DFT results

When tetragonal Au2UGe2 (I4/mmm, no. 139) is calculated with DFT (LDA) (remark: not the ground state; doubtful: it includes the strain energy of another functional's geometry), the formation energy is -0.04 eV atom⁻¹.
We ran vdW-DF-C09 on cubic CaS2 (Pa-3, no. 205) and found that its electron effective mass m* is 1.69 m_0.
When monoclinic Cd4SrO5 (C2/m, no. 12) is calculated with DFT (r2SCAN), the calculated min. direct gap is 0.899 eV.
We ran hybrid DFT (HSE06) on tetragonal InCd2KS4 (I-42m, no. 121) and found that its calculated energy gap is 2.32 eV.
We ran DD-RSH-CAM on tetragonal SnAg2CaSe4 (I-42m, no. 121) and found that its calculated min. direct gap is 1.840 eV.
When WC-type VC is calculated with DFT-PBEsol, the v_L (polycrystal) is 9.219 km s⁻¹, the transverse elastic wave velocity in the polycrystal is 5.114 km s⁻¹ and the Θ_D (elastic) is 814.2 K.
When hexagonal Au5Pt (P-62m, no. 189) (-3% uniaxial deformation along [1-100]) is calculated with DFT-PBEsol, the average DOS within approximately ±0.2 eV of the Fermi level is 0.326 states/eV per atom and the σ_uniaxial (tensile > 0) is -5.756 GPa.
When tetragonal InRh2Nb2 (I4/mmm, no. 139) is calculated with MACE-MPA-0 (machine-learned potential), the wavenumber of the lowest-lying optical phonon at the Brillouin zone centre (negative if imaginary) is 82.66 cm-1.
We ran r2SCAN+D3(BJ) on trigonal BeCd5S3Se3 (P3m1, no. 156) and found that its V/N is 24.9 Å³/atom.
We ran MACE-MPA-0 (machine-learned potential) on tetragonal SnGeS4 (P-42c, no. 112) and found that its wavenumber of the lowest-lying optical phonon at the Brillouin zone centre (negative if imaginary) is 62.49 cm-1.
We ran DFT-PBEsol on BaSrSn2Cl12 (R-3m) and found that its formation energy is -1.56 eV atom⁻¹.
When orthorhombic GaInFe2Mn4 (Pmmm, no. 47) is calculated with PET-OMat-S (machine-learned potential), the K_0 is 55 GPa.
We ran DFT-PBEsol on tetragonal Pt3BaSi (P4/nmm, no. 129) and found that its K_0 is 135 GPa.
When tetragonal AgPt8 (I4/mmm, no. 139) is calculated with DFT (r2SCAN), the average DOS within approximately ±0.2 eV of the Fermi level is 1.102 states/eV per atom.
We ran hybrid DFT (HSE06) on hexagonal SnPt and found that its average DOS within approximately ±0.2 eV of the Fermi level is 0.299 states/eV per atom and its average Fermi velocity is 12.25 10⁵ m/s.
We ran RPA@r2SCAN on orthorhombic GaInB4 (Immm, no. 71) and found that its formation energy is 0.45 eV atom⁻¹.
When monoclinic C4H9Cl2F3O3PSSb (P21/c, no. 14) is calculated with r2SCAN+D3(BJ) (remark: doubtful: two programs disagree under rVV10), the b is 10.94 Å.
We ran HSE03+SOC on tetragonal In6BaSi2 (P4/mmm, no. 123) (at the lattice parameters of BaIn6Al2) and found that its calculated energy gap is 0.00 eV.
When rocksalt ScSb (Fm-3m, no. 225) is calculated with hybrid DFT (HSE06), the average DOS within approximately ±0.2 eV of the Fermi level is 0.116 states/eV per atom, the G_VRH is 42.76 GPa, the isotropic Young's modulus in the Voigt–Reuss–Hill (VRH) scheme is 107.1 GPa, the c11 is 163.5 GPa, the c12 is 26.48 GPa and the c44 is 30.89 GPa.
We ran DD-r2SCANH on triclinic C4H6N4O3S2 (P-1, no. 2) (-1.5% biaxial strain in (100), no Poisson relaxation) and found that its calculated energy gap is 6.02 eV.
We ran PBEsol+D3 on Ca6SnSiO2 (P4/mmm) and found that its V/N is 20.6 Å³/atom.
We ran rVV10 on triclinic C4H5N3Se5 (P-1, no. 2) (remark: doubtful: the cell isn't fully relaxed) and found that its electron effective mass m* is 1.38 m_0.
We ran DFT-PBEsol on tetragonal Cu2SrSiS4 (P-42c, no. 112) (external pressure of 4.5 GPa) and found that its V/N is 19.5 Å³/atom.
When tetragonal ReTi8 (I4/mmm, no. 139) is calculated with DFT (r2SCAN), the V/N is 16.8 Å³/atom.